Computed values

Q: What does GGA-PBEsol give for the (010) surface of MgCdSSe (space group Cm) (6.3 Å film)?
A: The E_surf is 0.45 J/m2.

Task: estimate the DFT-LDA result for substitutional Sb on the Te site (site 1 of 4) in Cd6HgSe3Te4 (space group No. 44) (1 in 8) (remark: doubtful: it includes the strain energy of another functional's geometry).
Answer: substitution energy E_sub 1.51 eV

Q: What does HSE give for Sc2SeS (space group P63/mmc)?
A: The electronic density of states near the Fermi level (within about 0.4 eV) is 0.308 states/eV per atom.

Q: What does GGA-PBEsol give for a neutral missing O atom (site 1 of 4) in Mn3TeO8 (space group No. 3) (24-atom cell)?
A: The electronic density of states near the Fermi level (within about 0.4 eV) is 0.293 states/eV per atom, the spin polarization near the Fermi level is 21.78 %, the cell spin magnetic moment is 20 μB and the maximum local spin moment is 3.099 μB.

Task: estimate the optPBE-vdW result for the Zr2AlN(11-20) surface (space group No. 166) (4.8 Å film) (remark: doubtful: it includes the strain energy of another functional's geometry).
Answer: E_surf 1.87 J/m2

Task: estimate the r²SCAN result for the (11-20) surface of SrMg2Rh (space group R3m) (11.5 Å film).
Answer: electronic density of states near the Fermi level (within about 0.2 eV) 0.517 states/eV per atom

Q: What does HSE give for the (11-20) surface of corundum-type In2O3 (space group R-3c) (11.0 Å film)?
A: The computed direct band gap is 2.012 eV.
Experiment gives bulk In2O3 (bixbyite, Ia-3) an optical gap of 3.71 eV.

Q: What does r²SCAN give for VIr2 (space group No. 141)?
A: The computed band gap is 0.00 eV.

Q: What does HLE16 give for substitutional Sb on the Sn site in MgSnF6 (space group No. 148) (1 in 4)?
A: The cell spin magnetic moment is 0.996 μB.

Q: What does HSE give for the NbPdSi(010) surface (space group No. 62) (9.4 Å film)?
A: The computed band gap is 0.00 eV.

Q: What does PBEsol+DMFT give for CrMoPt2Ni12 (space group No. 65)?
A: The maximum dynamically screened moment of a d shell in the paramagnetic state is 3.217 μB and the largest instantaneous d-shell moment m_inst is 3.563 μB.

Q: What does GGA-PBEsol give for substitutional Au on the Cu site in Li2CuRhO4 (space group No. 10) (1 in 4)?
A: The substitution energy E_sub is 1.53 eV.